DFT results

formula	space group	system	method	remark	result
LuInGa	P-6m2	-	HSE06	without LO-TO splitting	highest-frequency Γ mode without LO–TO splitting 179 cm⁻¹
ordered Sn₀.₅Ge₀.₅S₂	I4̄, No. 82	+1.5% biaxial strain in the (100) plane	PET-OMAD-S (machine-learned potential)	-	energy relative to the unstrained structure 1.419 meV atom⁻¹; ⟨σ∥⟩ (tension positive) 0.598 GPa
yttrium aluminum indium nitride YAlIn₂N₄	P4̄2m, No. 111	-	PBEsol	without LO-TO splitting	highest-frequency Γ mode without LO–TO splitting 635 cm⁻¹
zirconium tantalum aluminum carbide ZrTaAlC	P6₃mc, No. 186	on the lattice of TiTaAlC	HISS+SOC	-	density of states within about 0.2 eV of the Fermi energy 0.235 states/eV per atom
Y₃RuAl₃Sn₂ intermetallic	P6̄2m, No. 189	-	MACE-MPA-0 (machine-learned potential)	-	Voigt–Reuss–Hill shear modulus 46.19 GPa; VRH Young's modulus 115.2 GPa; C11 112.3 GPa; C12 47.30 GPa; C13 53.92 GPa; C33 157.8 GPa
PtCu3	Pm-3m	+1% uniaxial strain along [110]	BLYP	-	lowest Γ-point phonon frequency excluding acoustic modes (imaginary reported as negative) 110.7 cm⁻¹
cesium copper fluoride CsCuF₅	C2/m, No. 12	on the lattice of CsAgF5	r2SCAN	without LO-TO splitting	highest-frequency Γ mode without LO–TO splitting 667 cm⁻¹
silver cadmium vanadium telluride Ag₂CdVTe₄	I4̄2m, No. 121	-	PET-OMat-S (machine-learned potential)	-	Voigt–Reuss–Hill shear modulus 8.95 GPa; VRH Young's modulus 24.98 GPa; C11 47.38 GPa; C12 36.57 GPa; C13 35.45 GPa; C33 47.47 GPa
La3HF2Cl6	Cm	-	HSE06+D3(BJ)	-	bulk modulus K 35 GPa
MgIn₂ intermetallic	R32, No. 155	-	PBEsol	-	free-carrier plasma energy averaged over all directions 8.823 eV; bare in-plane plasma frequency ωp,ab 8.768 eV; ħω_p,c 8.932 eV; directionally averaged resistivity–mean free path product 8.204 10⁻¹⁶ Ω m²; bulk resistivity × MFP, basal plane 8.378 10⁻¹⁶ Ω m²; product of resistivity and electron mean free path along the c direction 7.877 10⁻¹⁶ Ω m²
Mo3WTe8	P-6m2	-	LDA	-	computed band gap Eg 1.0 eV
ordered Ga₀.₈₇₅Al₀.₁₂₅S	P3m1, No. 156	+1% uniaxial strain along [11-20]	PET-MAD-S 1.6+D3(BJ) (machine-learned potential)	without LO-TO splitting	highest-frequency Γ mode without LO–TO splitting 444 cm⁻¹